Simulation summary

V2N3 [P-3m1, trigonal] | r2SCAN meta-GGA | electronic DOS in a window of about ±0.2 eV centered on the Fermi energy: 0.463 states/eV per atom
Hf3ZrO8 [I-42m, tetragonal], +2% (001) biaxial strain, out-of-plane dimension fixed | DFT (PBE) | calculated VBM–CBM gap: 4.10 eV
Ge2Sc2Te5 [P-3m1, trigonal] | rVV10 | density: 5.413 g cm⁻³ | average nearest-neighbor distance: 2.957 Å | lattice parameter a: 4.235 Å | cell parameter along the c axis: 17.25 Å | average distance from the Sc site to its 6 nearest neighbors: 2.987 Å
MgSnF4 [Pmn21, orthorhombic], at the lattice parameters of MgGeF4 | rev-vdW-DF2 | average nearest-neighbor distance: 2.092 Å | average distance from the Sn site to its 4 nearest neighbors: 2.352 Å
Cs4Cl3Br [Pmmm, orthorhombic] | RPBE | m_e*: 0.53 m0
InGaO3 [P63/mmc, hexagonal], (0001) biaxial strain, ε = -0.8% | DFT (PBE) | m_h* (harmonic average over directions): 1.624 m0 | E(ε) − E(0): 1.501 meV atom⁻¹ | mean in-plane normal stress in the tension-positive convention: -2.343 GPa
LiNO3 [R3m] | PBE+D3 (remark: doubtful: it includes the strain energy of another functional's geometry) | formation energy from the elements: -0.92 eV per atom; vs observed: LiNO3 (R-3c): formation enthalpy -115.47 kcal/mol (298 K)
CdCuSb [F-43m, cubic] | DFT (PBE) | density: 7.586 g cm⁻³ | average nearest-neighbor distance: 2.766 Å | lattice parameter a: 6.388 Å | average distance from the Cd site to its 4 nearest neighbors: 2.766 Å; vs observed: a = 6.262 Å (cubic fluorite-like)
HfSnO4 [I41/a, tetragonal] | MACE-MPA-0 (machine-learned potential) | mean atomic volume: 11.6 A^3/atom
potarite (PdHg) [P4/mmm] | DFT (PBEsol) | electronic DOS in a window of about ±0.2 eV centered on the Fermi energy: 0.283 states/eV per atom | mean carrier speed at the Fermi energy: 9.337 10⁵ m/s
BiCo6InN2 [P4/mmm, tetragonal] | DFT (PBEsol) | density: 10.29 g cm⁻³ | average nearest-neighbor distance: 2.075 Å | lattice parameter a: 3.834 Å | cell parameter along the c axis: 7.743 Å | average distance from the Bi site to its 12 nearest neighbors: 2.764 Å
Ni3Ga2Sn2 [Cm, monoclinic] | DFT (PBE) | lattice parameter a: 11.87 Å | lattice constant b: 3.979 Å | cell parameter along the c axis: 5.079 Å | density: 7.960 g cm⁻³ | average nearest-neighbor distance: 2.507 Å | ∠(a, c) of the conventional cell: 105.9 deg